First-principles data

compound  symmetry  system  method  remark  result
B2 Ta1  P6/mmm  diffusion of interstitial chlorine, at the energy maximum along the 3D migration pathway, Cl 2-fold coordinated by B, host B pushed off regular sites  DFT-r2SCAN  the real crystal is probably full of vacancies, unlike this ideal one  lower vibrational energy ħω of Cl perpendicular to the migration path (host atoms fixed) 60 meV; energy ħω of the higher of the two Cl modes transverse to the diffusion path (frozen lattice) 77 meV
Mo1 Si2  I4/mmm  chlorine at an interstitial site, another low-energy configuration, substitutional Cl on the Si sublattice with the ejected Si left off-lattice, Cl with 5 Mo and 5 Si neighbors and 0.22 Å from the closest Si site of the perfect crystal  DFT-r2SCAN  -  lowest of the three local vibrational mode energies of Cl (host atoms fixed) 28 meV; Cl LVM energy (middle of 3 modes, fixed host) 29 meV; energy of the highest of the three local vibrational modes of Cl in a frozen host lattice 36 meV
Al3 Nb1  I4/mmm  chlorine trapped by the niobium vacancy, Cl adjacent to 8 Al  DFT-r2SCAN  -  lowest of the three local vibrational mode energies of Cl (host atoms fixed) 26 meV; Cl LVM energy (middle of 3 modes, fixed host) 26 meV; energy of the highest of the three local vibrational modes of Cl in a frozen host lattice 32 meV